Simulation summary

When an O atom (bonded to 2 In and 2 Ga; 2.29 Å from the defect) at an O vacancy holding one H (charge -1; as H on metal; the missing O was bonded to 1 In and 3 Ga; nearest metals Ga at 1.7 Å, Ga at 1.9 Å, Ga at 2.2 Å, In at 2.5 Å and Ga at 3.4 Å) in amorphous In-Ga oxide (In:Ga = 1:2) is calculated with HSE06 on r²SCAN geometries (remark: such values missed their lab check; a learned potential made the glass; it may ionize in a larger cell; metals trap two of the electrons, and in HSE06 such forms are almost never as stable as charge +1), the C_Q(¹⁷O) is 2.48 MHz.
We ran rev-vdW-DF2 on a ZrS₂ monolayer on a polar single-layer CuGaP₂Se₆ substrate (√3×√3 ZrS₂ on the Cu-free side of the 1×1 polar layer, rotated 30°, polar layer strained to match and polarized away from the interface) (remark: not checked against measurements) and found that its Ev(ZrS₂) − Ev(polar layer) is -0.637 eV, its valence band maximum of ZrS₂ relative to the vacuum level below the polar layer is -6.178 eV, its CBO (ZrS₂ CBM minus polar-layer CBM) is -0.343 eV and its conduction band edge Ec of ZrS₂ with respect to the vacuum level beneath the polar layer is -5.053 eV.
We ran HSE06 on r²SCAN geometries on an O atom (bonded to 2 Ga and 1 Zn; 2.79 Å from the defect) at an O vacancy (charge 0; the missing O was bonded to 3 Ga and 1 Zn; nearest metals Ga at 1.4 Å, Ga at 1.8 Å, Zn at 2.6 Å, Ga at 2.8 Å and Ga at 3.5 Å) in amorphous Ga-Zn oxide (Ga:Zn = 5:1) (remark: such values missed their lab check; a learned potential made the glass; includes a lasting rearrangement of the glass) and found that its C_Q(¹⁷O) is 5.99 MHz.
We ran PBE0-D3(BJ)//ωB97X-D3(BJ) on the gas-phase protolysis TiCpCl3 + N2H4 → Ti(NH2NH)CpCl2 + HCl (remark: the same calculation in ωB97M-V missed its lab check on transition metals' reaction enthalpies) and found that its molar reaction enthalpy ΔrH at T = 298 K is 16.4 kJ mol⁻¹.
We ran HSE06 on a vacancy–Nb defect pair (VO–NbHf) in monoclinic hafnium(IV) oxide (space group #14) (charge 0, spin 1/2, on the O site with 4 Hf at a mean 2.20 Å, about C1 symmetry, nucleus: Hf with 7 O at 2.04 to 2.24 Å, 3.4 Å from the atom with the most spin) (remark: hardly checked against measurements for such a metal; the isotropic part lacks core polarization) and found that its isotropic hyperfine coupling constant of ¹⁷⁷Hf is 13.6 MHz and its dipolar ¹⁷⁷Hf hyperfine coupling constant T (A∥ = a_iso + 2T) is 0.29 MHz.
When H interstitial in 1:1:2 (In:Ga:Zn) amorphous In-Ga-Zn oxide (mean of the samples) is calculated with HSE06 (relaxed in HSE06) + transition-state theory with r²SCAN prefactors (remark: a learned potential made the glass; the activation energy is too high, to judge by measurements), the log10 D_eff [cm²/s] (T = 100 °C, EF = CBM, trapping at q = -1) is -17.3 and the log10 D_eff [cm²/s] (T = 200 °C, EF = CBM, trapping at q = -1) is -14.0.
When a C atom (bonded to 3 H and C; C-C 1.48 Å) of intact adsorbed acetylacetone (enol) on hydroxylated (001) surface of anatase TiO₂ with 4.7 terminal OH groups per nm² (at a coverage of 0.78/nm²) is calculated with r²SCAN ΔSCF on r²SCAN+rVV10 geometries (remark: not checked against measurements; the real surface's full reconstruction is left out), the C 1s core-level shift with respect to C bound to 3 H and one C in gas-phase acetylacetone, 1.49 Å from its non-hydrogen neighbour is -0.03 eV, the initial-state part of the C 1s shift (relative to C bonded to 3 H and C in gaseous Hacac, 1.49 Å from its heavy neighbour) is 0.97 eV and the final-state (screening) part of the C 1s shift (relative to C bonded to 3 H and C in gaseous Hacac, 1.49 Å from its heavy neighbour) is -1.00 eV.
We ran r²SCAN on the 17 O atoms (those within 4 Å of the defect) at an O vacancy holding two H (charge 0; as two H on metals; the missing O was bonded to 3 In and 1 Ga; nearest metals In at 1.9 Å, In at 2.1 Å, Ga at 2.4 Å, In at 2.5 Å and In at 3.9 Å) in amorphous indium gallium oxide with an atomic In:Ga ratio of 1:1 (remark: not checked against measurements; a learned potential made the glass) and found that its mean O 1s ΔBE (initial state, same atoms, defective minus defect-free) is 0.03 eV.
We ran transition-state theory on HSE06-D3(BJ)//r²SCAN+rVV10 with a ωB97M-V cluster correction on the etch step Br2(g) → Br (held as an anion, near the surface but with no covalent bond to it) + Br (on the site's own Ge and its neighbour Ge), with the surface's Ge-Ge parted (the first reaction of Br2 near the Ge-Ge back bond of (*Ge)(*GeH)2GeBr) on mono-H-terminated Ge(110), one H per top-layer Ge (surface unit cell of 1.36 nm²) (remark: r2SCAN+rVV10 missed its lab check on barriers; a lower path may exist; another bond may react more easily) and found that its log10(rate/s⁻¹) per free site, from the gas at 1 Torr and 25 °C is -16.5, its log10(rate/s⁻¹) per free site, from the gas at 1 Torr and 250 °C is -8.6, its log10(rate/s⁻¹) per free site, from the gas at 1 Torr and 600 °C is -4.2, its common logarithm of the elementary-step rate constant in s⁻¹ at 25 °C, referenced to the adsorbed state is -10.2, its common logarithm of the elementary-step rate constant in s⁻¹ at 250 °C, referenced to the adsorbed state is -0.5 and its common logarithm of the elementary-step rate constant in s⁻¹ at 600 °C, referenced to the adsorbed state is 4.7.
When NH₃* → NH₂* + H*, Ru(10-15), 1.2 chd nm⁻² precoverage (1.69 nm² cell, chd: 1,3-cyclohexadiene) is calculated with harmonic transition-state theory on rev-vdW-DF2 (remark: this method missed its lab check on clean surfaces' barriers), the log10 kf(200 °C) in s⁻¹ is 4.2, the log10 kf(300 °C) in s⁻¹ is 5.6, the log10 kf(400 °C) in s⁻¹ is 6.6 and the log₁₀(k_−1/s⁻¹), reverse step, per site with θ = 1 for each reacting adsorbate, T = 300 °C is -0.4.
We ran r²SCAN molecular dynamics on one impact of a neutral 50 eV Ar atom on AlN(0001) fully capped at the top Al atoms by NH₂ (three in four) and NH₃ (one in four) (normal incidence, trajectory passing 0.88 Å from a H atom 0.5 Å above the top and 0.77 Å from a H atom 0.3 Å above the top, slab at 0 K, depth measured down from the host's highest atom, negative above it) (remark: one trajectory, not a mean) and found that its projectile kinetic energy at 27.8 fs is 8.87 eV, its projectile kinetic energy at 38 fs is 6.57 eV, its projectile kinetic energy at 64.9 fs is 1.96 eV, its projectile kinetic energy at 136.7 fs is 2.86 eV, its projectile kinetic energy at 182.7 fs is 3.96 eV and its projectile kinetic energy at 210.2 fs is 4.05 eV.
When a shorted capacitor of wurtzite Ga0.67Sc0.33N (0001) between Si-ended CoSi2(111) electrodes (8 cation planes thick, ordered alloy with zigzag chains of the rarer cation, fluorite-type CoSi2 strained to fit the film, abrupt single-domain model, at the interface that the polarization points toward) is calculated with r²SCAN+rVV10 (remark: not checked against measurements), the Ga(film)–Si(electrode) contacts per unit interface area is 7.0 per nm², the min. contact length (film Ga to electrode Si) is 2.52 Å, the mean interfacial bond length between film Ga and electrode Si is 2.57 Å, the Sc(film)–Si(electrode) contacts per unit interface area is 9.4 per nm², the min. contact length (film Sc to electrode Si) is 2.71 Å and the mean interfacial bond length between film Sc and electrode Si is 3.08 Å.
We ran r²SCAN+rVV10 on polar orthorhombic (Pca21) ZrO2 (clamped to the polar phase's (101) plane at -3% biaxial strain, in its own lowest orientation) (remark: not checked against measurements) and found that its minimum pseudocubic lattice parameter is 4.909 Å, its intermediate axis length of the pseudocubic unit cell is 5.075 Å and its longest pseudocubic lattice constant is 5.271 Å.
When a Sn substitutional on As (SnAs) in zinc-blende gallium monoarsenide (charge 0, spin 1/2, about C1 symmetry, nucleus: As with 4 Ga at 2.45 to 2.48 Å, 3.98 Å from the atom with the most spin) is calculated with r²SCAN on HSE06 geometries (remark: probably depends on the cell's size; sensitive to the k-mesh; the isotropic part lacks core polarization; in a test radical the isotropic part was over 25% off the all-electron value), the A_iso(⁷⁵As) is 24.4 MHz and the b(⁷⁵As) (anisotropic hf term, A∥ = a + 2b) is 19.7 MHz.
When an O atom (bonded to 2 In and 2 Ga; 2.80 Å from the defect) at an O vacancy (charge +2; the missing O was bonded to 1 In and 2 Ga; nearest metals In at 1.8 Å, Ga at 2.2 Å, Ga at 2.5 Å, In at 3.2 Å and Ga at 3.5 Å) in amorphous indium gallium zinc oxide with an atomic ratio of In:Ga:Zn = 1:4:1 is calculated with HSE06 on r²SCAN geometries (remark: such values missed their lab check; a learned potential made the glass; includes a lasting rearrangement of the glass), the C_Q(¹⁷O) is 4.69 MHz.
We ran r²SCAN on an O atom (neighbours Ga at 1.80 Å (which has 4 O), Ga at 1.91 Å (5 O), Ga at 1.96 Å (4 O); 2.47 Å from the defect) at an O vacancy holding two H (charge 0; as two H on metals; the missing O was bonded to 2 Ga and 1 Zn; nearest metals Ga at 1.7 Å, Zn at 1.8 Å, Ga at 2.1 Å, Ga at 3.0 Å and Ga at 3.3 Å) in amorphous Ga-Zn oxide (Ga:Zn = 2:1) (remark: not checked against measurements; a learned potential made the glass; with the core hole its sign may differ) and found that its initial-state O 1s core-level shift (CLS) from the mean O binding energy in the defect-free film is -0.21 eV and its initial-state O 1s core-level shift (CLS) from the same atom's binding energy in the pristine structure is -0.64 eV.
When an O vacancy near the interface of SiO2 on 4H-SiC(1-100) (5.5 Å into the amorphous SiO2 from interface 1, at a site bonded to 2 Si) is calculated with HISS (remark: one site in one model; shallow levels aren't counted), the stable charge state at the VBM of 4H-SiC is 2 e and the defect charge state with the Fermi level at the conduction band edge of 4H-SiC is 0.00 e.
When Hf on Mg's site in MgO (space group Fm-3m) (charge +1, spin 1/2, about D4h symmetry, nucleus: Hf with 6 O at 2.08 to 2.17 Å, part of the defect and with the most spin) is calculated with PBEsol on HSE06 geometries (remark: hardly checked against measurements for such a metal; not a gapped ground state in this method; the orbital term is left out, and may be large; the isotropic part lacks core polarization), the isotropic hyperfine coupling constant of ¹⁷⁷Hf is -13.3 MHz and the dipolar ¹⁷⁷Hf hyperfine coupling constant T (A∥ = a_iso + 2T) is -13.9 MHz.
We ran r²SCAN on an In atom (bonded to 6 O; 2.76 Å from the defect) at an O vacancy holding two H (charge +2; as one H on metal and a hydroxyl; the missing O was bonded to 2 In and 1 Zn; nearest metals Zn at 1.8 Å, In at 2.2 Å, In at 2.5 Å, In at 3.4 Å and In at 3.4 Å) in amorphous indium zinc oxide with an atomic In:Zn ratio of 5:1 (remark: such values missed their lab check, which had only other elements; a learned potential made the glass) and found that its ¹¹⁵In quadrupolar coupling constant C_Q is -120 MHz and its EFG asymmetry parameter η is 0.37.
When antimony-doped Si₃Ge (P-4m2) containing 1.9×10²⁰ cm⁻³ of substitutional Sb_Si (0.521% of that sublattice) (ordered alloy, charge-neutral dopants repeated periodically, Si_2Ge_2-coordinated site, cell at the pristine-host r2SCAN lattice, site symmetry mm2 (C2v), spin-orbit omitted) is calculated with LAK on r²SCAN geometries (remark: not checked against measurements; another form is close in energy, and other methods may prefer it; the sampled k-points may miss some valleys), the Fermi energy above the conduction band edge for jellium doping of the pure host to the same electron density is 0.200 eV.
We ran HSE06 on an O vacancy near the interface of SiO2 on Si0.75Ge0.25(110) strained to Si (2.6 Å into the amorphous SiO2 from interface 2, at a site bonded to 2 Si) (remark: one site in one model; the carrier is trapped on other atoms nearby; its rebonding leaves an atom further out short of a bond) and found that its R_min(Si-Si) across the vacancy (charge +1) is 4.95 Å and its max. Hirshfeld spin per atom (Si, q = +1) is 0.53 Bohr magnetons.
When the gas-phase protolysis Rh(NH2)3F3 + NH3 → Rh(NH2)4F2 + HF is calculated with PBE0-D3(BJ) on a saddle from the learned potential OrbMol-v2 (remark: not checked against measurements; DFT didn't confirm this saddle; spin-contaminated), the E_elec(TS) − E_elec(separated reactants) on the doublet surface is 79.8 kJ mol⁻¹.
When randomly placed F atoms on Al sites in Al (space group Fm-3m) (12.0 per 100 lattice sites) is calculated with PBEsol (remark: the lattice partly rebuilt itself on relaxing), the Fermi-level DOS per atom is 0.36 states/(eV atom).
We ran PBEsol with a finer k-mesh on r²SCAN+rVV10 geometries on a ferroelectric Pca2_1 Hf₀.₅Zr₀.₅O₂(001) film sandwiched between Ti-terminated TiN(111) electrodes under short-circuit conditions (8 cation planes thick, ordered alloy, rock-salt TiN strained to fit the film, abrupt single-domain model, polarization counted from cubic fluorite, with 1/2 O added for each outermost cation at its top interface, at the top electrode) (remark: the same calculation in r2SCAN+rVV10 missed its lab check; electrons in the film probably pin an interface's barrier; includes any change in the interface's bonding) and found that its ferroelectric modulation of the electron barrier height (polarisation away from minus towards the electrode) is 0.22 eV.